[rMS-RPBEl] Hf4ZrS9Se in P3m1, neutral Hf interstitial, supercell of 60 atoms (remark: doubtful): net spin magnetisation per cell = 0.490 μB, maximum atom-resolved spin moment = 0.047 μB
[DFT-PBEsol] Sn3GeSi10 in R3m, neutral missing Si atom (site 7 of 10), supercell of 42 atoms (remark: doubtful: it relaxed to a cell whose proportions differ from the given one's by over 8%): net spin magnetisation per cell = 0.493 μB, maximum atom-resolved spin moment = 0.080 μB
[r2SCAN+rVV10] Ta2O5 in Pmmn, Cr-on-Ta substitution, dopant: Cr, 25%: net spin magnetisation per cell = 1 μB
[DD-r2SCANH] RaO in Fm-3m, La-on-Ra substitution, 1/16 substitution (remark: doubtful): net spin magnetisation per cell = 0.000 μB, maximum atom-resolved spin moment = 0.000 μB
[DFT (LDA)] In2Ga5PAs6 in R3m, neutral In vacancy (site 2 of 2), 42-atom cell (remark: doubtful: the moment doesn't fit the electron count, so bands are partly filled on this k-mesh): net spin magnetisation per cell = 0.627 μB, maximum atom-resolved spin moment = 0.274 μB
[DFT (LDA)] NiAs-type BaO in P63/mmc, W-on-Ba substitution, 1/18 substitution (remark: doubtful: the moment doesn't fit the electron count, so bands are partly filled on this k-mesh): net spin magnetisation per cell = 2.25 μB, maximum atom-resolved spin moment = 1.034 μB
[DFT-PBEsol] RbK2TlCl4 in P2/m, S substituting for Cl (next to 3 K, 1 Rb and 2 Tl), 1 in 16: net spin magnetisation per cell = 1 μB, maximum atom-resolved spin moment = 0.421 μB
[optB88-vdW] Ba4PtO6 in R-3c, Nb substituting for Pt, 1 in 4 (remark: doubtful): net spin magnetisation per cell = 0.001 μB, maximum atom-resolved spin moment = 0.000 μB
[HSE06+D3(BJ)] TeAsI in P21/m, neutral missing As atom, supercell of 24 atoms (remark: doubtful): net spin magnetisation per cell = 0.000 μB, maximum atom-resolved spin moment = 0.004 μB
[DFT (LDA)] open-framework Si (Si24) in Cmcm, Re on a lattice site (site 2 of 3), 1/36 substitution (remark: doubtful): net spin magnetisation per cell = 0.004 μB, maximum atom-resolved spin moment = 0.001 μB
[r2SCAN+rVV10] In6AlP5Sb2 in R3m, S-on-P substitution (site 2 of 5), dopant: S, 20% (remark: doubtful): net spin magnetisation per cell = 0.136 μB, maximum atom-resolved spin moment = 0.048 μB
[DFT-r2SCAN] InAl3P3As in C2, neutral missing Al atom (next to 1 As and 3 P), supercell of 48 atoms: net spin magnetisation per cell = 1 μB, maximum atom-resolved spin moment = 0.191 μB